DFT results

Crystal	System	Theory	Remark	Result
gas-phase reaction Rh(Me-amd)3 + NH3 → Rh(NH2)(Me-amd)2 + HMe-amd	Me-amd: N,N'-dimethylacetamidinato	PBE0-D3(BJ)	-	absolute value of the TS imaginary frequency 826 1/cm; length of the N-H bond being cleaved at the first-order saddle point 1.317 angstrom; length of the Rh-N bond being cleaved at the first-order saddle point 3.190 angstrom; N-H distance of the forming bond at the TS 1.225 angstrom; Rh-N distance of the forming bond at the TS 2.046 angstrom
gas-phase reaction MoO2Cl2(NH2Me) → MoO2Cl2 + MeNH2	-	PBE0-D3(BJ)	this method missed its lab check	enthalpy of bond dissociation at 298 K 85.0 kJ/mol; reaction entropy at 298 K and 1 bar 167 J/(mol K)